Calculated properties

bare Cu(111) surface, C atom (bonded to 3 H and C; C-C 1.52 Å; one of 2 alike) of intact adsorbed Ti(OiPr)4, surface coverage 0.67 nm⁻²
functional: r2SCAN ΔSCF on r2SCAN+rVV10 geometries
remark: not checked against measurements
initial-state part of the C 1s shift (relative to C bonded to 3 H and C in gaseous Ti(OiPr)4, after adding the adsorbate-free surface's work function): 2.07 eV

bare W(110) surface, C atom (bonded to 2 H and 2 C; C-C 1.52 Å) of intact adsorbed BuNH2, surface coverage 0.88 nm⁻²
functional: RPBE ΔSCF on r2SCAN+rVV10 geometries
remark: not checked against measurements
core-level C 1s binding-energy shift (relative to C bonded to 2 H and 2 C in gaseous BuNH2, 1.52 and 1.52 Å from its heavy neighbours, after adding the adsorbate-free surface's work function): -0.78 eV